Calculated properties

According to DFT-r2SCAN, Y2TiAlN (P4/mmm, No. 123) has a number of 2p electrons per nitrogen atom in filled states of 4.2 and a centre of gravity of the occupied N 2p states with respect to the Fermi energy of -4.21 eV. At the DFT-r2SCAN level, TaMnGe (P-62m, No. 189) shows a number of 5d electrons per tantalum atom in filled states of 4.2, a centre of gravity of the occupied Ta 5d states with respect to the Fermi energy of -2.59 eV, a number of 3d electrons per manganese atom in filled states of 5.8, a centre of gravity of the occupied Mn 3d states with respect to the Fermi energy of -2.50 eV, a number of 4s electrons per germanium atom in filled states of 1.3 and a centre of gravity of the occupied Ge 4s states with respect to the Fermi energy of -10.04 eV.